| compound | symmetry | theory | bulk elastic modulus [GPa] |
|---|---|---|---|
| cubic Zr4N | Pm-3m, No. 221 | r2SCAN | 137 |
| Ti4HfC4 | I4/m | MACE-MPA-0 (machine-learned potential) | 225 |